First-principles data

diamond-structure Si (Fd-3m) in which Ga replaces 1.85% of the atoms (N_Ga = 9.2×10²⁰ cm⁻³) (periodic array of neutral dopants, at the undoped r2SCAN lattice, no spin-orbit coupling) was studied in TASK on r2SCAN geometries (remark: the same calculation in HSE06 missed its lab check), where its calculated shift in bandgap energy from the undoped to the doped crystal (host-like band edges) equals -0.109 eV. Within LAK on r2SCAN+rVV10 geometries, Nb-doped 2H-WSe2 (P63/mmc) with 4.17% of W sites substituted (6.7×10²⁰ cm⁻³) (bulk layered crystal, periodic array of neutral dopants, at the undoped r2SCAN+rVV10 lattice, no spin-orbit coupling) (remark: the same calculation in HSE06 missed its lab check) is found to have a calculated shift in bandgap energy from the undoped to the doped crystal (host-like band edges) of -0.042 eV. Within LAK on r2SCAN geometries, Ce-doped β-Ga2O3 (C2/m, 2.5% of Ga sites substituted, 9.5×10²⁰ cm⁻³) (periodic array of neutral dopants, site beside 6 O, at the undoped r2SCAN lattice, no spin-orbit coupling) (remark: the same calculation in HSE06 missed its lab check; dopant states pin the Fermi level, so the carrier count is an estimate) is found to have a calculated shift in bandgap energy from the undoped to the doped crystal (host-like band edges) of 0.108 eV. Within TASK on r2SCAN geometries, the F-43m SiGe host with lead incorporated at 3.12% of the germanium lattice positions (7.3×10²⁰ cm⁻³) (non-SOC calculation, ordered alloy host at its undoped r2SCAN lattice constants, periodic neutral impurity array) (remark: the same calculation in HSE06 missed its lab check) is found to have a calculated shift in bandgap energy from the undoped to the doped crystal (host-like band edges) of -0.056 eV. R3m InGaZnO4 with 25% of the In atoms replaced by La (3.1×10²¹ cm⁻³) (crystal with Ga and Zn in separate layers, periodic array of neutral dopants, at the undoped r2SCAN lattice, no spin-orbit coupling) was studied in TASK on r2SCAN geometries (remark: the same calculation in HSE06 missed its lab check), where its calculated shift in bandgap energy from the undoped to the doped crystal (host-like band edges) equals 0.321 eV. Within r²SCAN, heavily aluminum-doped In2O3 (Ia-3) with 6.25% indium-site substitution (1.9×10²¹ cm⁻³) (periodic array of neutral dopants, site beside 6 O, at the undoped r2SCAN lattice, site symmetry -3, no spin-orbit coupling) (remark: the same calculation in HSE06 missed its lab check; another form is close in energy, and other methods may prefer it; other states lie between the host-like edges) is found to have a calculated shift in bandgap energy from the undoped to the doped crystal (host-like band edges) of 0.014 eV. Within TASK on r2SCAN+rVV10 geometries, As-doped 2H-WS2 (P63/mmc) with 2.08% of S sites substituted (7.7×10²⁰ cm⁻³) (bulk layered crystal, periodic array of neutral dopants, at the undoped r2SCAN+rVV10 lattice, no spin-orbit coupling) (remark: the same calculation in HSE06 missed its lab check) is found to have a calculated shift in bandgap energy from the undoped to the doped crystal (host-like band edges) of -0.074 eV. GaAs (F-43m) with Ge on 3.12% of the As sites (6.9×10²⁰ cm⁻³) (periodic array of neutral dopants, at the undoped r2SCAN lattice, no spin-orbit coupling) was studied in TASK on r2SCAN geometries (remark: the same calculation in HSE06 missed its lab check), where its calculated shift in bandgap energy from the undoped to the doped crystal (host-like band edges) equals -0.067 eV.